First-principles data

With r2SCAN+rVV10, we obtain for RbTl2Br3 [Immm] a mean electron mass of 0.67 m_e.
Calculations on Bi3AsO7 [C2221] with DFT-r2SCAN yield a mean electron mass of 0.53 m_e.